Bismuth on the tellurium site (site 2 of 3) in GaBa2Te4 [P21/m, monoclinic] (1 out of 16) was studied in DFT (r2SCAN) (remark: doubtful: the k-mesh, or the interpolation on it, may be too coarse), where its energy of substitution equals 2.31 eV.

Iron on the gallium site (3-fold site) in Ga5Sr6N [R-3c, rhombohedral] (1 out of 10) was studied in DFT (r2SCAN), where its energy of substitution equals 1.99 eV.

Within SevenNet-0 (machine-learned potential), hafnium on the calcium site in IrLaCa [Pnma, orthorhombic] (1 out of 8) (remark: doubtful: it relaxed to a cell whose proportions differ from the given one's by over 8%) is found to have an energy of substitution of 0.44 eV.

Arsenic on the nitrogen site (next to 3 Al and 3 Y) in Al2Sc2Y3N7 [C2/m, monoclinic] (1 out of 21) was studied in hybrid DFT (HSE06) (remark: doubtful: it includes the strain energy of another functional's geometry), where its energy of substitution equals 2.91 eV.